Crystal; Symmetry; Functional; Result
tetragonal KInI2; P4/mmm; HSE06; "computed smallest direct gap 1.91 eV; computed electronic band gap Eg with SOC included 1.82 eV; computed minimum direct band gap with spin-orbit coupling 1.82 eV"
triclinic C8H24Cl2CuN4O8; P-1; HSE06; computed smallest direct gap 4.96 eV
monoclinic CsZnInAs2; C2/m; HSE06; "computed smallest direct gap 1.22 eV; computed electronic band gap Eg with SOC included 1.12 eV"
triclinic C15H30O4; P1; HSE06; "computed smallest direct gap 7.01 eV; computed electronic band gap Eg with SOC included 6.89 eV"